DFT (PBEsol) run on Sc2NbVGa4Sb4 in C222 finished: calculated density = 7.304 g cm⁻³, average nearest-neighbour interatomic distance = 2.748 Å, cell length a = 9.144 Å, unit-cell parameter b = 9.249 Å, unit cell dimension c = 5.375 Å, average first-shell bond length around the Ga site = 3.081 Å